Simulation summary

compound	symmetry	case	method	remark	calculated electronic band gap [eV]	lab value
Ba₂Ca₂Ag₄Te₃SF₄	I4mm, #107	-	PBEsol+D3(BJ)	-	1.11	-
Fe₅Pt₃PdNi(110) surface	P4mm, #99	thickness t = 7.5 Å	HSE06	-	0.00	-
MgCr5Te3Se5	Cm	-	PBEsol+DMFT	-	0.00	-
Ti₂SnPtSe₈	C2/m, #12	freestanding sheet, 2 monolayers	rev-vdW-DF2	doubtful: the gap is so narrow that the bands may be crossed or inverted	0.02	-
Ga₂In₄AsSb₅	Pmm2, #25	-	r2SCAN	-	0.00	-
Mn₃Ga₂Al₂	-	(100)-oriented film, slab thickness of about 8 Å, indexed in the ordered cell, Al atoms nearest the surface replaced with Tl	HSE06	-	0.00	-
PtBrCl₂	C2/c, #15	-	HSE06	-	1.91	-
TiMoSe₄	C2/m, #12	-	MS1	-	0.00	-
Sn₄OF₆(010) surface	P2₁2₁2₁, #19	thickness t = 10.7 Å	HISS+SOC	-	4.57	-
Mg2ZnS2Te	Cmc21	-	HSE06	-	3.54	-
Ca₂LaN₂(11-20) surface	R-3m, #166	thickness t = 5.5 Å	TASK	-	0.00	-
WCr5	C2/m	-	HSE06	-	0.00	-
zinc metastannate(010) surface	Pnc2, #30	thickness t = 3.9 Å	PBEsol	-	0.76	ZnSnO3 (phase not stated): band gap = 3.5 eV (1e+20 carriers per cm³)
YAuSi	Pnma, #62	-	HSE06	-	0.00	-
Sr₂Cu	-	(110)-oriented film, ~8 Å thick, outermost Cu replaced by Au	HSE06	-	0.00	-
FePd₂SeS	Ima2, #46	-	HSE12s	-	0.00	-
HBiSe₂O₆	Cmc2₁, #36	freestanding sheet, 1-layer-thick film	r²SCAN+D3(BJ)	-	4.34	-
MgBiS2Br	C2/m	(100) surface, 12.6 Å film	HSE06	-	2.09	-
ScTaN₂(11-20) surface	P6₃/mmc, #194	thickness t = 7.6 Å	PBEsol	-	0.00	-
sodium iron trifluoride(100) surface	Pnma, #62	thickness t = 5.7 Å	HISS	-	4.54	-
LiBiF₄	I4₁/a, #88	-	LDA	-	4.66	-
Mo₂STe₃	C2/m, #12	-	GW (G₀W₀@PBEsol)	-	0.83	-
CsMnBiCl₆(11-20) surface	P312, #149	thickness t = 6.8 Å	HSE06	-	4.82	-
Fe4Pt2Ni	I4mm	-	PBEsol	-	0.00	-